DFT results

| formula | space group | case | functional | remark | highest zone-center phonon frequency [cm⁻¹] |
|---|---|---|---|---|---|
| YCo3B2 | P6/mmm, No. 191 | - | PET-OMat-S (machine-learned potential) | without LO-TO splitting | 599 |
| InBiO4 | P2/c, No. 13 | -1.5% (001) biaxial strain | PET-OMAD-S (machine-learned potential) | without LO-TO splitting | 652 |
| Pb5S4Se | C2/m, No. 12 | - | DFT-PBEsol | without LO-TO splitting | 216 |
| BaCa2MgSi2O8 | P-3, No. 147 | - | rigid-ion Morse (force field) | without LO-TO splitting | 921 |